First-principles data

In$_{4}$As$_{3}$Te (I-42m)
functional: r2SCAN+rVV10
calculated band gap with SOC: 0.00 eV

bismuth magnesium iron oxide BiMg$_{30}$FeO$_{32}$ (P4/mmm)
functional: r2SCAN+U
calculated band gap with SOC: 0.78 eV

scandium gold carbide Sc$_{6}$AuC$_{4}$ (Cmcm)
functional: r²SCAN
calculated band gap with SOC: 0.00 eV

intermetallic Co$_{3}$Ir$_{2}$ (C2/m)
functional: r²SCAN
calculated band gap with SOC: 0.00 eV

scandium indium telluride ScInTe$_{2}$ (R-3m)
functional: HSE
calculated band gap with SOC: 0.00 eV

CaAuSb (R3m)
functional: HSE
calculated band gap with SOC: 0.00 eV

hafnium zirconium manganese telluride Hf$_{3}$Zr$_{3}$MnTe$_{2}$ (P-62m)
functional: r²SCAN
calculated band gap with SOC: 0.00 eV

ordered Ba$_{0.5}$Sr$_{0.5}$Sn$_{2}$ (F-43m)
functional: HSE
calculated band gap with SOC: 0.00 eV

potassium mercury oxide K$_{3}$HgO (P2$_{1}$/m)
functional: HSE
calculated band gap with SOC: 0.00 eV

Ni3SnTe5 (P2/m)
functional: r²SCAN
calculated band gap with SOC: 0.00 eV

TaVSi$_{2}$As$_{2}$ (P4mm)
functional: r²SCAN
calculated band gap with SOC: 0.00 eV

Ca$_{5}$TiSn$_{4}$(BO$_{3}$)$_{10}$ (P-1)
functional: HSE
calculated band gap with SOC: 4.99 eV

radium magnesium rhenium oxide Ra$_{2}$MgReO$_{6}$ (Fm-3m)
functional: r²SCAN
calculated band gap with SOC: 0.00 eV

calcium lead arsenide CaPb$_{2}$As$_{2}$ (R-3m)
functional: HSE
calculated band gap with SOC: 0.08 eV

strontium nickel bismuth nitride Sr$_{2}$NiBiN (P4/mmm)
functional: r²SCAN
calculated band gap with SOC: 0.00 eV

cerium actinium boride CeAcB$_{12}$ (P4/mmm)
functional: r²SCAN
calculated band gap with SOC: 0.00 eV